DFT results

crystal & symmetry & case & theory & result \\
\hline
BaAs2P & C2 & - & DFT-HSE06 & calculated band gap 1.02 eV \\
V3Mo2B6 & Cmmm & no spin & DFT-r2SCAN & density 6.77 g cm⁻³; atomisation energy per atom 6.42 eV atom⁻¹; density of states at the Fermi level 0.461 per eV per atom \\
MnTi2O5 (manganese titanium oxide) & Cmcm & - & DFT-HSE06 & formation energy from the elements -2.91 eV atom⁻¹ \\
ordered Hf0.5Ti0.5C & I4_1/amd & - & the RPA on the bulk modulus (on r2SCAN's orbitals) & bulk modulus in the random-phase approximation 248 GPa \\